r²SCAN+rVV10 gives the (123) surface of SnCdAg₂Te₄ (I4̄) (remark: may be polar) an E_surf of 0.5 J/m^2.

DFT (r2SCAN) predicts that the (130) surface of SnAg₂Te₂S (Cc) has an E_surf of 0.3 J/m^2.

DFT (r2SCAN) predicts that the (012) surface of ZnK₂GeO₄ (Pca2₁) has an E_surf of 0.6 J/m^2.

r²SCAN+rVV10 gives the (100) surface of SnAu₂Sc₂ (P4/mbm) an E_surf of 1.4 J/m^2.

r²SCAN+rVV10 predicts that the (310) surface of Ti₅Te₄ (I4/m) has an E_surf of 0.6 J/m^2.

DFT (r2SCAN) gives the (001) surface of ZnZr₂ (I4/mmm) an E_surf of 1.6 J/m^2.

r²SCAN+rVV10 predicts that the (110) surface of V₃Hf₃N (Fd3̄m) has an E_surf of 2.4 J/m^2.

DFT (r2SCAN) predicts that the (114) surface of Ti₈Ca₇BaO₂₄ (I4̄m2) has an E_surf of 1.2 J/m^2.

DFT (r2SCAN) predicts that the (011̄8) surface of Rh₄FeSi₂ (R3̄m) has an E_surf of 2.0 J/m^2.

DFT (r2SCAN) predicts that the (311) surface of Sr17Cu18ZnP18 (C2) has an E_surf of 0.9 J/m^2.

DFT (r2SCAN) gives the (0001) surface of Pr2PdZn16 (R3m) an E_surf of 1.1 J/m^2.

DFT (r2SCAN) gives the (213̄1) surface of CuK₃S₂ (R3̄c) (remark: may be polar) an E_surf of 0.4 J/m^2.

DFT (r2SCAN) gives the (120) surface of NbCaO₃ (Pnma) an E_surf of 1.5 J/m^2.

DFT (r2SCAN) gives the (010) surface of LiMgAlSe3 (Cc) an E_surf of 0.4 J/m^2.

DFT (r2SCAN) gives the (102) surface of SrLiAs (Pnma) an E_surf of 0.8 J/m^2.

DFT (r2SCAN) predicts that the (100) surface of SnHf (P2₁3) has an E_surf of 1.2 J/m^2.

DFT (r2SCAN) gives the (100) surface of Rb₃SbS₃ (P2₁3) an E_surf of 0.2 J/m^2.

DFT (r2SCAN) predicts that the (0001) surface of Ir₂MoTi₃ (P3̄m1) has an E_surf of 2.9 J/m^2.

DFT (r2SCAN) predicts that the (011) surface of V₃Ta₂Si₃ (Ibam) has an E_surf of 2.4 J/m^2.

DFT (r2SCAN) predicts that the (001) surface of Ga₉Ru₃La₂ (Cmcm) has an E_surf of 1.3 J/m^2.

DFT (r2SCAN) gives the (111) surface of PbBa₂O₄ (Pbam) an E_surf of 0.5 J/m^2.

DFT (r2SCAN) predicts that the (101) surface of ScTbS₃ (Pnma) has an E_surf of 0.8 J/m^2.

DFT (r2SCAN) gives the (310) surface of Zn₂Mo₃N (P4₁32) an E_surf of 2.3 J/m^2.

DFT (r2SCAN) gives the (110) surface of Mg₄Cu₈Ge₄PTe₁₅ (Cm) an E_surf of 0.4 J/m^2.